Simulation summary

1. AlIn3N2P2 (Cm): DFT-PBE mean nearest-neighbour (NN) distance of indium for a coordination number of 2 2.244 Å, mean nearest-neighbour (NN) distance of aluminum for a coordination number of 2 1.949 Å